Simulation summary

compound & symmetry & case & method & remark & result \\
\hline
process e⁻ + AgCl(CO) → Ag(CO)⁻ + Cl (DEA, gas phase, product anion as loosely associated fragments) & - & - & CCSD(T)//ωB97X-D3(BJ) & not checked against measurements & minimum energy thermochemically required for the reaction at 0 K 2.90 eV \\
amorphous phase of InGaZnO$_4$ (3 K/ps quench) & - & O atom (bonded to 3 In and 1 Zn; 3.69 Å from the defect) at interstitial H (charge -1; as a hydroxyl; nearest metals Ga at 2.4 Å, Zn at 2.6 Å, Ga at 2.6 Å, In at 2.7 Å and In at 2.9 Å) & r2SCAN meta-GGA & not checked against measurements; a learned potential made the glass; metals trap two of the electrons, and in HSE06 such forms are almost never as stable as charge +1; includes a lasting rearrangement of the glass; without the cell's charged background, about 0.2 eV higher per unit of positive charge; with the core hole its sign may differ & initial-state O 1s binding energy relative to the average for oxygen in the defect-free film -0.07 eV; ΔE$_B$(O 1s, initial state) with respect to the same site in the defect-free cell 0.09 eV \\
gas-phase reaction e + H$_2$CS → CH$_2$ + S⁺ + 2e & - & - & PBE0-D3(BJ)//ωB97X-D3(BJ) & not checked against measurements & minimum energy thermochemically required for the reaction at 0 K 15.87 eV \\
α-cristobalite SiO$_2$(101) surface with 4.9 single silanols/nm² & - & etch step (*O)GeF3 + HCl(g) → *OH + GeClF3(g) (HCl breaking the last Ge-O back bond; once the site has reacted with 2 HF; Ge in place of the reacting Si atom; the site also has a dative bond to *OH), 1.63 nm² cell & transition-state theory on RPBE//r²SCAN+rVV10 & r2SCAN+rVV10 missed its lab check on barriers & log₁₀ of the barrier-crossing rate (s⁻¹ per free site) from the gas phase at 25 °C and 1 Torr -16.0; log₁₀ of the barrier-crossing rate (s⁻¹ per free site) from the gas phase at 250 °C and 1 Torr -8.1; log₁₀ of the barrier-crossing rate (s⁻¹ per free site) from the gas phase at 600 °C and 1 Torr -3.7 \\
a rearranged form of hydroxylated hexagonal La2O3(0001), with OH, after adsorbing 6.7 HCl per nm² & - & 1.20 nm² cell & r²SCAN+rVV10 & a rebuilt layer, which a real surface needn't reach; from a provisional projection & average ICOHP of the Cl-La bonds for added Cl coordinated to 3 La -2.03 eV; ICOBI bond index of the Cl–La bonds, averaged over added Cl with La coordination number 3 0.30 \\
O-adsorbed Ru(10-10) (θ = 8.7 O/nm², initially adsorbate-free surface) & - & removal of one surface atom as RuO3(g), 0.92 nm² cell & RPBE//r²SCAN+rVV10 & not checked against measurements; an upper bound; r2SCAN+rVV10's magnetism here may be an artefact & ΔE$_{removal}$ at the most favorable site found, with any ligands drawn from the surface 5.79 eV \\
the gas-phase dissociative electron attachment e⁻ + SiH2(OtBu) → SiH(OtBu)⁻ + H & - & - & B2GP-PLYP-D3(BJ)//ωB97X-D3(BJ) & not checked against measurements & minimum energy thermochemically required for the reaction at 0 K 2.04 eV \\
hydrogenated amorphous silicon, with 10% H (modelled as H12Si108) & - & reaction Si-Si + H2 → Si-H + H-Si of one molecule with one Si-Si bond, at one 2.34 Å bond picked for a low transition state, with the attacked Si bonded to 4 Si, and the leaving Si to 4 Si at angles of 93°, 104° and 139° to the bond & r²SCAN+rVV10 & barely checked against measurements; a learned potential made the glass; other bonds change too; some cells of the glass have a lower form; probably about 0.2 eV too low, to judge by coupled cluster on molecules; the highest of 3 saddles & E(TS) − E(free molecule) − E(empty glass) 0.87 eV \\
dissociative attachment process e + AsClBr$_2$ → Br + AsClBr⁻ in the gas phase & - & - & CCSD(T)//ωB97X-D3(BJ) & not checked against measurements; a ground state's spin is unsure & minimum energy thermochemically required for the reaction at 0 K 0.63 eV \\
gaseous SeO2Br2 & - & name: dibromodioxoselenium & binary-encounter-Bethe (BEB) theory on Hartree-Fock orbitals with an ωB97M-V threshold & not checked against measurements & maximum total electron ionization cross section σ$_{max}$ 12.0 Å²; E(σ$_{max}$) for electron-impact ionization 79 eV \\
reaction of adsorbed SiI with adsorbed H to form adsorbed HI and adsorbed Si on Ni-terminated δ-Ni$_2$Si(100) (unit cell with b < a < c) & - & - & harmonic transition-state theory on r²SCAN+rVV10//rev-vdW-DF2 & the same calculation in rev-vdW-DF2 missed its lab check on barriers; the surface itself rearranges; a lower path, on which other bonds change too, may exist & log10 of the reverse rate constant in s⁻¹ at 300 °C, per site at unit coverages 9.9 \\
gas-phase reaction AlMe3(NH2Me) → AlMe3 + MeNH2 & - & - & a collision-limit estimate on ωB97M-V//PBE0-D3(BJ) & not checked against measurements & log₁₀ of the upper-bound high-pressure-limit rate coefficient in s⁻¹ at 200 °C 6.3; log₁₀ of the upper-bound high-pressure-limit rate coefficient in s⁻¹ at 300 °C 8.3; log₁₀ of the upper-bound high-pressure-limit rate coefficient in s⁻¹ at 400 °C 9.7 \\
monoclinic ZrO$_2$(-111), hydroxylated (4.5 bridging OH per nm²) & - & reaction C4H12NOSi* + H2O → C4H13NOSi + OH* at a full inhibitor layer of bis(dimethylamino)dimethylsilane (bound by SiMe2(NMe2)2 + H* → SiC4H12N* + C2H7N; 2.3 per nm²), 1.33 nm² cell & HSE06-D3(BJ)//r²SCAN+rVV10 & r2SCAN+rVV10 missed its lab check on layers' densities and losses; a higher saddle may lie on the way & E$_{TS}$ − E$_{IS}$, with the adsorbed state as initial state (IS) 1.57 eV; ΔE‡ relative to the separated reactants 0.63 eV \\
ZrCu$_2$P$_2$ & P-3m1 & r2SCAN structure & HSE06 + Boltzmann transport with a constant mean free path & not checked against measurements & Δρ$_⊥$/ρ$_0$ (orbital, averaged over three axes, Bλ = 100 T·nm) 2.6 %; Δρ$_⊥$/ρ$_0$ (orbital, averaged over three axes, Bλ = 1000 T·nm) 96 %; ordinary (orbital) longitudinal magnetoresistance averaged over three axes at a field–mean-free-path product of 100 T nm 1.2 %; ordinary (orbital) longitudinal magnetoresistance averaged over three axes at a field–mean-free-path product of 1000 T nm 30 % \\
Ca-doped polar orthorhombic ZrO$_2$ (Pca2₁) with Ca on 3.12% of cation sites and charge-compensating vacancies on 1.56% of O sites & - & (001) film at 0% biaxial strain, one quasi-random Zr31CaO63 cell, uniform polarization reversal through the tetragonal structure & r²SCAN+rVV10 & not checked against measurements & switching barrier E$_b$ 32.8 meV per formula unit; total energy change on polarization reversal with the dopant configuration frozen 14.2 meV per formula unit; half the switched polarization along c 48.6 μC/cm² \\
first transition state for cleavage of the Si–N bond in the SiCN cluster model Si(NH$_2$)$_3$-N(CH$_3$)SiH$_3$ by OH⁻ in aqueous solution & - & 3 further explicit waters, etchant at 1 mol/L, associative path; at this point: Si-O forms & B3LYP-D4/C-PCM & - & distance between the central Si and the leaving N 1.774 Å; imaginary-mode frequency ν$_i$ (magnitude) 141 cm^-1; silicon–oxygen separation along the forming bond 2.474 Å; angle of the bond being formed to the leaving-group bond 178 degrees \\